At the PBE0-D3(BJ)//ωB97X-D3(BJ) level, the pre-reaction complex of the gas-phase ligand exchange NbCl5 + Al(C2H5)3 → Nb(C2H5)Cl4 + Al(C2H5)2Cl (spin-zero state) (remark: not checked against measurements) shows an enthalpy at 298 K relative to the separated reactants of -41.1 kJ/mol.
According to harmonic transition-state theory on r²SCAN+rVV10//rev-vdW-DF2, CH3NHCH2CH2N(CH3)CH3_ads → CH3N(CH3)CH2CH2NCH3_ads + H_ads on silicon-terminated CoSi2(111) (remark: the same calculation in rev-vdW-DF2 missed its lab check on barriers) has a log10 of the forward rate constant in s⁻¹ (200 °C) of 6.8, a log10 of the forward rate constant in s⁻¹ (300 °C) of 8.0, a log10 of the forward rate constant in s⁻¹ (400 °C) of 8.8, a log10 of the backward rate constant in s⁻¹ (300 °C, per site at unit coverages) of 4.1 and a log10 of the reaction probability per collision from the gas (300 °C) of 0.0.
At the a mean-field microkinetic model on RPBE//rev-vdW-DF2 (worse than guessing on published processes) level, thermal ALD of RuAl on Al-terminated RuAl(100) from Ru(dmbd)(CO)3, then AlCl3, then H2 (doses: 10 Pa for 2 s then 100 Pa for 10 s then 100 Pa for 10 s, with 5 s purges, dmbd: 2,3-dimethylbutadiene) (remark: this model missed its lab check; growth from the precursor alone may be false; the model has no sink for the precursor's carbon, so any that stays limits growth; no growth of RuAl; that may be false, as this functional puts deposition too far uphill; not yet steady) shows a net Al growth per cycle (400 °C) of -0.045 atoms/nm² and a net Ru growth per cycle (400 °C) of 0.00 atoms/nm².
At the HSE06 on r²SCAN geometries level, an O atom (bonded to 1 Ga and 3 Zn; 3.18 Å from the defect) at an O vacancy (charge 0; the missing O was bonded to 1 Ga and 2 Zn; nearest metals Zn at 1.6 Å, Ga at 1.6 Å, Zn at 2.2 Å, Zn at 2.6 Å and Ga at 3.3 Å) in a-In–Ga–Zn–O with cation ratio In:Ga:Zn = 1:3:6 (remark: such values missed their lab check; a learned potential made the glass) shows a quadrupole coupling C_Q of ¹⁷O of -2.05 MHz.